{"formula": "ordered Ta0.5Nb0.5Al3", "sg": "C2/m", "case": "(010) slab, 7.7 Å thick film", "xc": "DFT (PBE)", "average distance from each atom to its closest neighbor [angstrom]": 2.708, "separation of the film's two opposite outermost atomic planes [angstrom]": 5.847, "shortest interatomic distance [angstrom]": 2.676}